With HSE06//r2SCAN+rVV10, we obtain for the reaction OH(surface) + HBr(g) → Br(surface) + H2O(g) on AlN(10-10), with one OH on each top Al and one H on each top N, after replacing 6.5 OH per nm² by Br (0.93 nm² cell) (remark: not checked against measurements; the starting surface has a lower form) a mean reaction energy (from zero up to this coverage) of 0.18 eV and a mean reaction energy (from 4.3 per nm² up to this coverage) of 0.49 eV. Calculations on an O atom (neighbours Ga at 1.95 Å (which has 5 O), Zn at 1.97 Å (4 O), In at 2.17 Å (6 O), In at 2.43 Å (6 O)) in amorphous In-Ga-Zn oxide (In:Ga:Zn = 3:1:2) (defect-free, quenched sample 2, 1 eV broadening, energy scale calibrated to ZnO's measured peak) with r2SCAN with a full core hole (remark: such values missed their lab check; a learned potential made the glass) yield a peak energy of the O K-edge absorption (5th of 5 peaks) of 544.4 eV.